r2SCAN on r2SCAN+rVV10 geometries run on free-standing HfO₂ slab (parent phase: tetragonal P42/nmc, orientation: (101), cation layers: 6), indexed on a 3.6 × 3.6 × 5.2 Å cell, with 2 H2O taken up on each face, doped with 2 N for O and 1 O vacancy per 45 Å² cell, dopants in the outermost cation layer at the face with the lower vacuum level before doping (remark: not checked against measurements; the doped film is only metastable) finished: E_sol (NH₃ in, H₂O out) = 1.479 eV per N